GGA-PBE run on MoGeSi in I4mm finished: lattice parameter a = 3.275 angstrom, c lattice constant = 8.081 angstrom, density = 7.535 g/cc, average nearest-neighbor distance ⟨dNN⟩ = 2.636 angstrom, shortest interatomic distance = 2.634 angstrom
GGA-PBE run on beta-tin silicon, substitutional As (As_Si), 1/32 substitution finished: lattice parameter a = 4.806 angstrom, c lattice constant = 2.685 angstrom, average distance from the dopant site to its 6 nearest neighbors = 2.642 angstrom, relative variation of the volume per atom = 1.045 %
r2SCAN meta-GGA run on hafnium zirconium tantalum nitride Hf2ZrTa3N6 in P3m1, Nb on the Ta site (Nb_Ta) (site 3 of 3), 8.33% Nb-doped finished: lattice parameter a = 3.042 angstrom, c lattice constant = 16.66 angstrom, average distance from the dopant site to its 6 nearest neighbors = 2.236 angstrom, relative variation of the volume per atom = 0.056 %
GGA-PBEsol run on InB2N3 in P3m1, Sn substituting for In (site 2 of 2), 1 in 8 finished: lattice parameter a = 2.841 angstrom, c lattice constant = 14.87 angstrom, average distance from the dopant site to its 4 nearest neighbors = 2.058 angstrom, relative variation of the volume per atom = 0.115 %